Calculated properties

- TiN(001)/m-HfO2(010)/TiN(001) stack, Hf atom (bonded to 6 O at 1.96 to 2.25 Å and 1 N at 2.88 Å; 2.8 Å from the defect's centre; 2.8 Å into the monoclinic HfO2(010) from the electrode's outer plane) at an O vacancy (2.0 Å into the monoclinic HfO2(010) from the electrode's outer plane) in a stack: LAK ΔSCF on r²SCAN geometries (remark: atoms' shifts narrowly missed their lab check; one small model of the interface; the stack has a lower, rebuilt form; the oxide's binding energies are probably too high) offset of the solid's Fermi-referenced Hf 4f binding energy from the vacuum-referenced Hf 4f ionization energy of gaseous HfF4 -8.38 eV